Calculated properties

Formula & Symmetry & Method & Result \\
\hline
Ta2Ti2Ru & I4/mmm & r²SCAN-L & density of states within about 0.2 eV of the Fermi energy 1.269 states/eV per atom \\
AuGa4AlSb6 & P3m1 & HISS+SOC & density of states within about 0.4 eV of the Fermi energy 0.189 states/eV per atom \\